Simulation summary

Compound, Method, Remark, Result
melt-quenched amorphous Te0.4Ge0.25Se0.21S0.14, r²SCAN with HSE06's shift, "a learned potential made the glass; this method failed a lab check: Tauc gap, between like materials", calculated optical gap E_opt from Tauc extrapolation 0.900 eV
melt-quenched amorphous zirconium strontium scandium oxynitride (Zr0.54Sr0.4Sc0.06O1.142N0.285), r²SCAN with HSE06's shift, a learned potential made the glass, calculated optical gap E_opt from Tauc extrapolation 3.81 eV; index of refraction at 633 nm 2.113
amorphous Ge48Sb20Te32, r²SCAN with HSE06's shift, "a learned potential made the glass; this method failed a lab check: Tauc gap, between like materials", calculated optical gap E_opt from Tauc extrapolation 0.322 eV
melt-quenched amorphous Ge0.47Te0.29Si0.15S0.09, r²SCAN with HSE06's shift, "a learned potential made the glass; this method failed a lab check: Tauc gap, between like materials", calculated optical gap E_opt from Tauc extrapolation 0.538 eV
melt-quenched amorphous hafnium aluminum zirconium oxynitride (Hf0.7Al0.22Zr0.08O1.15N0.493), r²SCAN with HSE06's shift, a learned potential made the glass, calculated optical gap E_opt from Tauc extrapolation 3.59 eV; index of refraction at 633 nm 2.272
melt-quenched amorphous Te0.46Ge0.35Se0.19, r²SCAN with HSE06's shift, "a learned potential made the glass; this method failed a lab check: Tauc gap, between like materials", calculated optical gap E_opt from Tauc extrapolation 0.612 eV
melt-quenched amorphous Sb0.44Te0.34As0.22, r²SCAN with HSE06's shift, "a learned potential made the glass; this method failed a lab check: Tauc gap, between like materials", calculated optical gap E_opt from Tauc extrapolation 0.415 eV
melt-quenched amorphous Hf0.61Y0.33Si0.06O1.84, r²SCAN with HSE06's shift, a learned potential made the glass, calculated optical gap E_opt from Tauc extrapolation 5.50 eV; index of refraction at 633 nm 2.026
melt-quenched amorphous Al0.48Hf0.37Ti0.15O1.76, r²SCAN with HSE06's shift, a learned potential made the glass, calculated optical gap E_opt from Tauc extrapolation 4.37 eV; index of refraction at 633 nm 1.970
amorphous Ta53Nb39Hf8 oxide, r²SCAN with HSE06's shift, a learned potential made the glass, calculated optical gap E_opt from Tauc extrapolation 4.42 eV; index of refraction at 633 nm 2.056
melt-quenched amorphous Ta0.64Ba0.36O1.96, r²SCAN with HSE06's shift, a learned potential made the glass, calculated optical gap E_opt from Tauc extrapolation 5.07 eV; index of refraction at 633 nm 1.933
melt-quenched amorphous Ge0.33Te0.31As0.3Sb0.06, r²SCAN with HSE06's shift, "a learned potential made the glass; this method failed a lab check: Tauc gap, between like materials", calculated optical gap E_opt from Tauc extrapolation 0.342 eV